DFT results

- HgC4N2H14Br4 in P21/c, #14: G0W0 from r²SCAN calculated G₀W₀ quasiparticle band gap 3.46 eV
- Gd3(BO3)2F3 in C2/c, (310) surface: DFT (r2SCAN) ionization potential 6.98 eV
- Mo27Si36C in Imm2, no spin: DFT (r2SCAN) calculated E_gap 0.00 eV
- CdInPSe in R3m, #160: DFT (r2SCAN) density ρ 5.16 g/cm³, E_hull (compound itself excluded from the hull) 19 meV per atom, cohesive energy Ec 2.90 eV/atom
- Rb2PtC2 in P-3m1, #164, (10-10) face: DFT (r2SCAN) E_surf 0.25 J m-2
- V12Al3C8 in P63/mcm, #193, F interstitial defect: DFT (r2SCAN) Eb of one added F atom 2.33 eV, effective volume of one added fluorine atom 7.0 Å³, total magnetic moment of the cell with one extra F atom relative to the pristine cell 0.00 μB
- Ba4TiAs4 in P-43n, #218, gap: HSE06, wavelength: 589, thickness: 500: r²SCAN+rVV10 calculated Kane parameter Ep for the transition across the lowest direct bandgap 0.48 eV
- Cu4ZnGe2S7 in Cc: DFT (r2SCAN) rigidity modulus 37 GPa, Young's modulus of elasticity 97 GPa
- VB3 in C2/m, #12, In as a dilute alloying solute: DFT (r2SCAN) In solution enthalpy 5.39 eV, In solution enthalpy at saturation 5.39 eV, relaxation volume of the In solute 13.8 Å³
- hexagonal BaTiO3: DFT (r2SCAN) rigidity modulus 85 GPa, Young's modulus of elasticity 216 GPa; vs measured: BaTiO3 (P4mm): Young's modulus 110 GPa; BaTiO3 (tetragonal, P4mm): shear modulus 67 GPa (polycrystal, 293 K)
- Be2Ge2As3P in C2: DFT (r2SCAN) net spin moment 0.00 μB/atom
- La36WMo5O72 in P-1, #2: DFT (r2SCAN) ΔEf -3.45 eV/atom